Simulation summary

Crystal & System & Functional & Remark & Result \\
\hline
AlN & Ga$_\text{Al}$-Zn$_\text{Al}$, charge state -1 & r2SCAN & - & N Bader charge (one atom, 1.2 Å from the defect center) -2.05 e; N Bader charge (one atom, 2.1 Å from the defect center) -2.21 e; N Bader charge (mean of 2 atoms, 2.5 Å from defect centre) -2.26 e; Al Bader charge (mean of 4 atoms, 2.7 Å from defect centre) 2.41 e; N Bader charge (mean of 2 atoms, 3.1 Å from defect centre) -2.22 e; N Bader charge (one atom, 3.4 Å from the defect center) -2.27 e \\
adsorbate-free β-Si$_3$N$_4$(0001) & N atom (bonded to 2 C and Si) of intact adsorbed SiH3(NiPr2), surface concentration Γ = 0.67 nm⁻² & r2SCAN on r2SCAN+rVV10 geometries & the surface is metastable, as it has a lower form; at best metastable, as a reacted form is lower & ground-state Bader charge of N -1.55 e; net Bader charge of the core-ionized nitrogen atom, core-hole charge included -1.33 e; screening electrons gained by the adsorbate with the core hole (Bader count, which overstates charge transfer) 0.18 \\